{"compound": "CdHg₃F₈", "space_group": "No. 221", "method": "r²SCAN + spin-orbit coupling", "r2SCAN E_g w/ SOC [eV]": 1.54}
{"compound": "CdYNaF₆", "space_group": "No. 143", "method": "r²SCAN + spin-orbit coupling", "r2SCAN E_g w/ SOC [eV]": 6.04}
{"compound": "NbAgBaS₄", "space_group": "No. 11", "method": "r²SCAN + spin-orbit coupling", "r2SCAN E_g w/ SOC [eV]": 1.99}
{"compound": "LaRbSe₂", "space_group": "No. 194", "method": "r²SCAN + spin-orbit coupling", "r2SCAN E_g w/ SOC [eV]": 2.55}
{"compound": "C₁₆H₂₈Cl₂Pt", "space_group": "No. 2", "method": "r²SCAN + spin-orbit coupling", "r2SCAN E_g w/ SOC [eV]": 2.75}
{"compound": "HgBa₂Sb₂", "space_group": "No. 36", "method": "r²SCAN + spin-orbit coupling", "r2SCAN E_g w/ SOC [eV]": 0.21}
{"compound": "AlCuTeS", "space_group": "No. 24", "method": "r²SCAN + spin-orbit coupling", "r2SCAN E_g w/ SOC [eV]": 1.11}
{"compound": "C₂₅H₃₄O₃", "space_group": "No. 1", "method": "r²SCAN + spin-orbit coupling", "r2SCAN E_g w/ SOC [eV]": 3.18}
{"compound": "BiSnCs", "space_group": "No. 186", "method": "r²SCAN + spin-orbit coupling", "r2SCAN E_g w/ SOC [eV]": 0.14}
{"compound": "W₂ScCuO₈", "space_group": "No. 2", "method": "r²SCAN + spin-orbit coupling", "r2SCAN E_g w/ SOC [eV]": 1.08}
{"compound": "monoclinic LaTaO4", "space_group": "P21/c", "method": "r²SCAN + spin-orbit coupling", "r2SCAN E_g w/ SOC [eV]": 3.92}
{"compound": "Sr₃BCNCl₂", "space_group": "No. 62", "method": "r²SCAN + spin-orbit coupling", "r2SCAN E_g w/ SOC [eV]": 2.19}
{"compound": "C21H21OP", "space_group": "R3", "method": "r²SCAN + spin-orbit coupling", "r2SCAN E_g w/ SOC [eV]": 4.25}
{"compound": "C5H12ClGaO", "space_group": "P21/c", "method": "r²SCAN + spin-orbit coupling", "r2SCAN E_g w/ SOC [eV]": 5.44}
{"compound": "Ta₂Cu₃K₃S₈", "space_group": "No. 15", "method": "r²SCAN + spin-orbit coupling", "r2SCAN E_g w/ SOC [eV]": 2.36}
{"compound": "ZnYNaCl₆", "space_group": "No. 163", "method": "r²SCAN + spin-orbit coupling", "r2SCAN E_g w/ SOC [eV]": 5.01}
{"compound": "C20H32CdN4O6S2", "space_group": "P-1", "method": "r²SCAN + spin-orbit coupling", "r2SCAN E_g w/ SOC [eV]": 3.09}
{"compound": "CdAg₃Na₃Cl₈", "space_group": "No. 166", "method": "r²SCAN + spin-orbit coupling", "r2SCAN E_g w/ SOC [eV]": 3.13}
{"compound": "RhAgRb₂Cl₆", "space_group": "No. 225", "method": "r²SCAN + spin-orbit coupling", "r2SCAN E_g w/ SOC [eV]": 0.97}
{"compound": "V₃TaSnO₁₂", "space_group": "No. 161", "method": "r²SCAN + spin-orbit coupling", "r2SCAN E_g w/ SOC [eV]": 3.00}
{"compound": "AcPbLiS₃", "space_group": "No. 11", "method": "r²SCAN + spin-orbit coupling", "r2SCAN E_g w/ SOC [eV]": 2.20}
{"compound": "C₁₃H₂₂O₄", "space_group": "No. 2", "method": "r²SCAN + spin-orbit coupling", "r2SCAN E_g w/ SOC [eV]": 5.81}
{"compound": "CdAg₂Cs₂Cl₆", "space_group": "No. 166", "method": "r²SCAN + spin-orbit coupling", "r2SCAN E_g w/ SOC [eV]": 2.32}
{"compound": "Na₂CaS₂O₈", "space_group": "No. 15", "method": "r²SCAN + spin-orbit coupling", "r2SCAN E_g w/ SOC [eV]": 6.47}
{"compound": "UThNa₂N₄", "space_group": "No. 10", "method": "r²SCAN + spin-orbit coupling", "r2SCAN E_g w/ SOC [eV]": 1.01}
{"compound": "Ba₅P₂O₂", "space_group": "No. 46", "method": "r²SCAN + spin-orbit coupling", "r2SCAN E_g w/ SOC [eV]": 1.48}
{"compound": "FrTl3Br8", "space_group": "P-3m1", "method": "r²SCAN + spin-orbit coupling", "r2SCAN E_g w/ SOC [eV]": 1.72}
{"compound": "AuAgK₂H₆", "space_group": "No. 139", "method": "r²SCAN + spin-orbit coupling", "r2SCAN E_g w/ SOC [eV]": 1.74}
{"compound": "AuK₅O₂Te", "space_group": "No. 123", "method": "r²SCAN + spin-orbit coupling", "r2SCAN E_g w/ SOC [eV]": 1.40}
{"compound": "C14H19NO", "space_group": "Pc", "method": "r²SCAN + spin-orbit coupling", "r2SCAN E_g w/ SOC [eV]": 4.24}
{"compound": "AuLiF₅", "space_group": "No. 2", "method": "r²SCAN + spin-orbit coupling", "r2SCAN E_g w/ SOC [eV]": 1.44}
{"compound": "Pb₄CaTe₅", "space_group": "No. 139", "method": "r²SCAN + spin-orbit coupling", "r2SCAN E_g w/ SOC [eV]": 0.36}